Calculated properties

cubic scandium oxide, nitrogen substitutional on oxygen, C1 geometry, q = -1 by PBEsol at r²SCAN's lattice → ⟨d(N–Sc)⟩ over 4 Sc neighbors of the defect N 2.067 angstrom